Calculations on the (001) SrY2F8 surface (space group C2, no. 5) (d_slab = 10.3 Å) with r²SCAN+SOC (remark: doubtful: it includes the strain energy of another functional's geometry) yield a surface energy of 0.62 J/m².
With rev-vdW-DF2, we obtain for Pd5S2 (space group P-1, no. 2) an electronic density of states near the Fermi level (within about 0.4 eV) of 0.621 states/eV per atom.
Calculations on the (100) surface of V8Mo (space group I4/mmm) (8.9 Å film) with r²SCAN+SOC (remark: doubtful: it includes the strain energy of another functional's geometry) yield a surface energy of 2.72 J/m².
With r²SCAN, we obtain for a neutral Ir-on-La antisite defect (IrLa) in La2IrAu3Al4 (space group P-4m2, no. 115) (30-site supercell) a mean radial shift ⟨Δr⟩ of the defect's first neighbours (negative if inward) of -0.017 Å and a maximum host-atom displacement Δr_max of 0.208 Å.
Calculations on Ti4Ir3 (space group P6_3/m, no. 176) with HSE12s yield a computed electronic band gap of 0.00 eV.
With N12, we obtain for Cd3Zn3Se5Te (space group Cm, no. 8) a computed maximum gap around the Fermi energy of 0.729 eV and a computed occupied-unoccupied gap of 0.729 eV.
With r²SCAN, we obtain for a neutral missing I atom (VI) in KSrBrI2 (space group Cmcm, no. 63) (30-site supercell) a maximum host-atom displacement Δr_max of 0.181 Å.
Calculations on Li at the Mg position (LiMg) in ordered Mg0.2Zn0.8S0.8Se0.2 (space group Imm2, no. 44) (1/5 substitution) with HSE yield an energy of substitution of 2.29 eV.